Calculated properties

Formula & Symmetry & Case & Method & Remark & Result \\
\hline
rhombohedral Y$_2$ScRu$_9$ & R-3m, No. 166 & - & DFT (PBEsol) & - & density of states within about 0.4 eV of the Fermi level 1.286 states/eV per atom; spin polarisation near the Fermi level 0.15 %; largest spin moment on one atom 0.093 μB \\
tetragonal W$_7$Ni & I4/mmm, No. 139 & on the lattice of Ta7Ni & r2SCAN meta-GGA & - & calculated band gap 0.00 eV \\
trigonal RaCd$_2$P$_2$ & P-3m1, No. 164 & - & PET-MAD-S 1.6 (machine-learned potential) & - & lowest optical phonon at the zone centre (negative if imaginary) 53.40 cm⁻¹ \\
hexagonal Sc$_3$SnO$_2$ & P6$_3$/mmc, No. 194 & - & SevenNet-l3i5 (machine-learned potential) & without LO-TO splitting & top optical phonon 380 cm-1 \\
rhombohedral WGe$_4$C$_5$ & R3m, No. 160 & - & r2SCAN meta-GGA & - & energy of formation 0.42 eV/atom \\
tetragonal Li$_3$BiS$_4$ & I4/mmm, No. 139 & - & PET-MAD-S 1.6 (machine-learned potential) & - & shear modulus (Hill average) 21.56 GPa; Young's modulus (Hill average) 55.88 GPa; elastic constant C11 108.0 GPa; elastic constant C12 22.67 GPa; elastic constant C13 21.37 GPa; elastic constant C33 71.25 GPa \\
CuAl2O4 & Fd-3m & +1% uniaxial strain along [111], other dimensions held & DFT (PBEsol) & - & mean distance to the nearest neighbour 1.923 Å; shortest distance from O to its first shell of neighbours 1.913 Å; longest distance from O to its first shell of neighbours 1.962 Å \\
trigonal Al$_9$Y$_3$N$_2$ & P-3m1, No. 164 & on the lattice of Al9In3N2 & HSE06 hybrid DFT & - & calculated band gap 0.00 eV \\